Ca on Hf's site next to interstitial H in monoclinic HfO2 in P21/c (charge 0, spin 1/2, about C1 symmetry, nucleus: Hf with 7 O at 2.07 to 2.16 Å, 2.07 Å from the atom with the most spin) was studied in HSE (remark: this charge is never the stable one; the isotropic part lacks core polarization), where its principal ¹⁷⁷Hf hyperfine value (smallest in size) equals -21.1 MHz, its principal ¹⁷⁷Hf hyperfine value (middle in size) equals -23.4 MHz and its principal ¹⁷⁷Hf hyperfine value (largest in size) equals -24.0 MHz.